DFT results

## orthorhombic beryllium silicon nitride (space group Pna21)
GW (G0W0 from r²SCAN) results
calculated band gap: 7.41 eV

## Cs2Ag3BH4 (space group P3)
r²SCAN+rVV10 results
width of the clear window above the lowest plasmon: 0.30 eV
width of the hyperbolic range of photon energy: 1.32 eV
chroma C*: 30
lightness L*: 79
redness a*: -8
yellowness b*: 29